Simulation summary

At the r2SCANh level, KVBr₅Cl (Imm2) (remark: doubtful: it includes the strain energy of another functional's geometry) shows an energy of mixing ΔE_mix (reference states: KVCl₆ and KVBr₆, both in space group F4̄3m) of -3.286 meV/atom.